Calculated properties

monoclinic Ba₂In₂Zn (space group C2/m)
functional: r2SCAN
mean Bader effective charge Q_B of Ba: 1.13 e
mean Bader effective charge Q_B of Zn: -0.48 e
mean Bader effective charge Q_B of In: -0.89 e

hexagonal Fe₂Ni₇ (space group P6̄2m)
functional: r2SCAN
mean Bader effective charge Q_B of Fe: 0.37 e
mean Bader effective charge Q_B of Ni: -0.11 e

orthorhombic BiRhSr (space group Pnma)
functional: r2SCAN+rVV10
mean Bader effective charge Q_B of Sr: 1.33 e
mean Bader effective charge Q_B of Rh: -0.95 e
mean Bader effective charge Q_B of Bi: -0.37 e

Ca2Pt2Sn3 (space group C2/m)
functional: r2SCAN
mean Bader effective charge Q_B of Ca: 1.40 e
mean Bader effective charge Q_B of Pt: -1.50 e
mean Bader effective charge Q_B of Sn: 0.07 e

monoclinic Ca₅Ir₂Zn₅ (space group C2/m)
functional: r2SCAN
mean Bader effective charge Q_B of Ca: 1.35 e
mean Bader effective charge Q_B of Ir: -1.74 e
mean Bader effective charge Q_B of Zn: -0.65 e

monoclinic Ba₂O₆PuTl (space group C2/m)
functional: r2SCAN+U
mean Bader effective charge Q_B of Tl: 0.78 e
mean Bader effective charge Q_B of Ba: 1.62 e
mean Bader effective charge Q_B of Pu: 2.69 e
mean Bader effective charge Q_B of O: -1.12 e

BaAg8Te6 (space group R-3)
functional: r2SCAN+rVV10
mean Bader effective charge Q_B of Ag: 0.13 e
mean Bader effective charge Q_B of Ba: 1.38 e
mean Bader effective charge Q_B of Te: -0.40 e

triclinic CuHTe (space group P1̄)
functional: r2SCAN+rVV10
mean Bader effective charge Q_B of Cu: 0.17 e
mean Bader effective charge Q_B of H: -0.02 e
mean Bader effective charge Q_B of Te: -0.15 e

hexagonal Al₃LaSc₅ (space group P6₃/mcm)
functional: r2SCAN
mean Bader effective charge Q_B of La: 0.47 e
mean Bader effective charge Q_B of Sc: 1.23 e
mean Bader effective charge Q_B of Al: -2.20 e

tetragonal Co₅Pt₂Rh (space group I4mm)
functional: r2SCAN
mean Bader effective charge Q_B of Co: 0.39 e
mean Bader effective charge Q_B of Rh: -0.29 e
mean Bader effective charge Q_B of Pt: -0.82 e

CaFe2O4-type strontium yttrate
functional: r2SCAN
mean Bader effective charge Q_B of Sr: 1.57 e
mean Bader effective charge Q_B of Y: 2.18 e
mean Bader effective charge Q_B of O: -1.48 e

triclinic I₄S₈Sb₆Sr (space group P1̄)
functional: r2SCAN+rVV10
mean Bader effective charge Q_B of Sr: 1.59 e
mean Bader effective charge Q_B of Sb: 1.22 e
mean Bader effective charge Q_B of S: -0.89 e
mean Bader effective charge Q_B of I: -0.46 e

triclinic GaMgMn₂O₆ (space group P1)
functional: r2SCAN+U
mean Bader effective charge Q_B of Mg: 1.76 e
mean Bader effective charge Q_B of Mn: 1.93 e
mean Bader effective charge Q_B of Ga: 2.00 e
mean Bader effective charge Q_B of O: -1.27 e

orthorhombic AuMg₈Zn₂ (space group Immm)
functional: r2SCAN
mean Bader effective charge Q_B of Mg: 1.41 e
mean Bader effective charge Q_B of Au: -4.36 e
mean Bader effective charge Q_B of Zn: -3.46 e

Ba3CrSb2O9 (space group P-3m1)
functional: r2SCAN+U
mean Bader effective charge Q_B of Ba: 1.59 e
mean Bader effective charge Q_B of Cr: 1.83 e
mean Bader effective charge Q_B of Sb: 2.79 e
mean Bader effective charge Q_B of O: -1.35 e

tetragonal Co₂Ge₂Mg (space group I4/mmm)
functional: r2SCAN
mean Bader effective charge Q_B of Mg: 1.66 e
mean Bader effective charge Q_B of Co: -0.29 e
mean Bader effective charge Q_B of Ge: -0.54 e

monoclinic AlNaSe₂ (space group C2/c)
functional: r2SCAN
mean Bader effective charge Q_B of Na: 0.88 e
mean Bader effective charge Q_B of Al: 2.24 e
mean Bader effective charge Q_B of Se: -1.56 e

rhombohedral Li₂O₆PaU (space group R3̄)
functional: r2SCAN
mean Bader effective charge Q_B of Li: 0.90 e
mean Bader effective charge Q_B of Pa: 3.00 e
mean Bader effective charge Q_B of U: 2.83 e
mean Bader effective charge Q_B of O: -1.27 e

trigonal Al₂H₂Sr (space group P3̄m1)
functional: r2SCAN
mean Bader effective charge Q_B of Sr: 1.46 e
mean Bader effective charge Q_B of Al: 0.10 e
mean Bader effective charge Q_B of H: -0.83 e

KPBr4 (space group P21/c)
functional: r2SCAN+rVV10
mean Bader effective charge Q_B of K: 0.86 e
mean Bader effective charge Q_B of P: 0.89 e
mean Bader effective charge Q_B of Br: -0.44 e

W2Cu3Ga8 (space group I-43d)
functional: r2SCAN
mean Bader effective charge Q_B of W: 0.06 e
mean Bader effective charge Q_B of Cu: -0.26 e
mean Bader effective charge Q_B of Ga: 0.08 e

orthorhombic PtRhSn₄Sr₂ (space group Amm2)
functional: r2SCAN
mean Bader effective charge Q_B of Sr: 1.37 e
mean Bader effective charge Q_B of Rh: -1.10 e
mean Bader effective charge Q_B of Pt: -1.45 e
mean Bader effective charge Q_B of Sn: -0.05 e

monoclinic Cs₃NaSe₆Th₂ (space group C2/m)
functional: r2SCAN+rVV10
mean Bader effective charge Q_B of Cs: 0.78 e
mean Bader effective charge Q_B of Na: 0.87 e
mean Bader effective charge Q_B of Th: 2.26 e
mean Bader effective charge Q_B of Se: -1.29 e

monoclinic Ga₃Mg₄Pd₂ (space group C2/m)
functional: r2SCAN
mean Bader effective charge Q_B of Mg: 1.53 e
mean Bader effective charge Q_B of Pd: -1.89 e
mean Bader effective charge Q_B of Ga: -0.77 e

tetragonal MnV₈ (space group I4/mmm)
functional: r2SCAN
mean Bader effective charge Q_B of V: 0.12 e
mean Bader effective charge Q_B of Mn: -0.96 e

orthorhombic Ga₂Mg₃Ru (space group Immm)
functional: r2SCAN
mean Bader effective charge Q_B of Mg: 1.52 e
mean Bader effective charge Q_B of Ru: -1.68 e
mean Bader effective charge Q_B of Ga: -1.44 e

monoclinic BaH₇Ta (space group P2₁)
functional: r2SCAN
mean Bader effective charge Q_B of Ba: 1.53 e
mean Bader effective charge Q_B of Ta: 2.03 e
mean Bader effective charge Q_B of H: -0.51 e

tetragonal Ta₄W₃ (space group I4/mmm)
functional: r2SCAN
mean Bader effective charge Q_B of Ta: 0.38 e
mean Bader effective charge Q_B of W: -0.51 e

monoclinic C₃Mo₂P₃Zr₄ (space group C2/c)
functional: r2SCAN
mean Bader effective charge Q_B of Zr: 1.83 e
mean Bader effective charge Q_B of Mo: 1.12 e
mean Bader effective charge Q_B of C: -1.87 e
mean Bader effective charge Q_B of P: -1.32 e

tetragonal CsGe (space group I4₁/acd)
functional: r2SCAN
mean Bader effective charge Q_B of Cs: 0.69 e
mean Bader effective charge Q_B of Ge: -0.69 e

tetragonal BaInSr (space group I4mm)
functional: r2SCAN
mean Bader effective charge Q_B of Ba: 0.88 e
mean Bader effective charge Q_B of Sr: 1.00 e
mean Bader effective charge Q_B of In: -1.88 e

tetragonal AgLa₂Ni₂ (space group P4/mbm)
functional: r2SCAN
mean Bader effective charge Q_B of La: 1.29 e
mean Bader effective charge Q_B of Ni: -0.90 e
mean Bader effective charge Q_B of Ag: -0.78 e